Computed values

| crystal | case | functional | remark | enthalpy relative to the separated reactants at 298 K [kJ mol⁻¹] |
|---|---|---|---|---|
| reactant complex of the gas-phase abstraction Ru(cymene)(tmm) + CH3 → Ru(cyclo[C(CH(CH3)2)CHCHC(CH2)CHCH])(tmm) + CH4 | doublet; cymene: p-cymene, tmm: trimethylenemethane | r2SCAN-D4//ωB97X-D3(BJ) | not checked against measurements | -2.9 |